Calculated properties

[a constant relaxation time in r2SCAN with spin-orbit coupling] SrCuN (P42/mmc), temperature: 300: undoped Seebeck coefficient at room temperature = -16 μV K⁻¹
[a constant relaxation time in r2SCAN with spin-orbit coupling] trigonal Hg₂LiNaAs₂ (P3̄m1), temperature: 300: undoped Seebeck coefficient at room temperature = -31 μV K⁻¹
[a constant relaxation time in r2SCAN with spin-orbit coupling] cubic nickel diphosphide (Pa3̄), temperature: 300: undoped Seebeck coefficient at room temperature = 87 μV K⁻¹